DFT results

## LuMgV2O6 (#1)
r2SCAN+U results
V/N: 10.7 Å³ per atom